First-principles data

orthorhombic Sc2Ni2Si (Immm), -2.25% biaxial strain in the (001) plane | HSE06 hybrid DFT | volume per atom: 14.9 Å³ per atom
CdHg4SeTe4 (R3m), +4.5% biaxial strain in the (11-20) plane | HSE06 hybrid DFT | calculated E_gap: 0.00 eV
HfCuSn (P4/nmm) | DFT (PBEsol) | lowest zone-centre optic mode frequency (negative when imaginary): 38.68 cm-1 | phonon resistivity ρ_ph perpendicular to c at T = 300 K: 23.11 μΩ cm | phonon-limited electrical resistivity ρ_c at 300 K: 33.67 μΩ cm | electron-phonon interaction constant lambda: 0.421 | electronic mean free path at T = 300 K: 6.643 nm
tetragonal Sr2Cu2InSi (P4mm) | optB86b-vdW | calculated E_gap: 0.00 eV
orthorhombic BeAg2I2Br2 (Fmm2) | PET-OMAD-S (machine-learned potential) | ΔH_f: -0.59 eV per atom
SrScPt2Zn (I-4m2) | HSE06 hybrid DFT (remark: without LO-TO splitting) | highest phonon wavenumber at q = 0 (without LO–TO splitting): 252 cm-1
tetragonal Nb3ZnPt4 (I4/mmm) | r2SCAN meta-GGA | volume per atom: 15.8 Å³ per atom
rhombohedral ordered IrPTe0.25Se0.75 (R3) | HSE06 hybrid DFT | calculated minimum vertical band gap: 2.512 eV
monoclinic bismuth sesquioxide, -0.8% biaxial strain in the (001) plane | DFT (PBEsol) | lowest zone-centre optic mode frequency (negative when imaginary): 41.63 cm-1 | one-third of the trace of the high-frequency dielectric tensor: 6.930 | static refractive index n(0) averaged over directions: 2.633; vs experimental value: unstrained Bi2O3 (monoclinic, P21/c): refractive index = 2.45 (at 589 nm, only one index listed)
YScAl2N4 (P2/m), +1.2% biaxial strain in the (001) plane | evGW0@r2SCAN | calculated minimum vertical band gap: 1.876 eV
rhombohedral Ta2TiNb3 (R-3m) | DFT (PBEsol) | volume per atom: 17.7 Å³ per atom
In2AlNSb2 (P3m1) | r2SCAN-L | ΔH_f: -0.04 eV per atom